When a free-standing ZrO<sub>2</sub> slab (parent phase: polar orthorhombic Pca21, orientation: (111), cation layers: 5) (polar c axis, -3% in-plane biaxial strain, 1 OH⁻ on the P+ face and 1 H⁺ on the P− face per 43 Å²) is calculated with r2SCAN+rVV10 (remark: not checked against measurements; sensitive to the arrangement of H; the k-mesh can miss a band edge), the electron affinity (from the bulk band edge, polarization's positive face) is 2.18 eV and the electron affinity (from the bulk band edge, polarization's negative face) is 2.26 eV.

We ran HSE06 on r2SCAN+rVV10 geometries on a free-standing (101) film of 8 cation layers cut from polar orthorhombic (Pca21) Hf0.5Zr0.5O2 (polar axis c, Hf and Zr in alternate planes, at -3% biaxial strain, with 1 × (OH⁻ added on the positive face and H⁺ added on the negative face) per 35 Å² cell) (remark: not checked against measurements; sensitive to the arrangement of H; the k-mesh can miss a band edge) and found that its electron affinity (from the bulk band edge, polarization's positive face) is 1.37 eV and its electron affinity (from the bulk band edge, polarization's negative face) is 1.30 eV.

When a free-standing HfO<sub>2</sub> slab (parent phase: tetragonal P42/nmc, orientation: (110), cation layers: 8) (2 oxygen per 26 Å² of each face exchanged for 2 fluorine apiece, indices for lattice parameters 3.6, 3.6 and 5.2 Å) is calculated with r2SCAN+rVV10 (remark: not checked against measurements; it may have no barrier to the lower form; only metastable; the k-mesh can miss a band edge), the electron affinity (from the bulk band edge, face with the higher vacuum level) is 3.02 eV and the electron affinity (from the bulk band edge, face with the lower vacuum level) is 2.99 eV.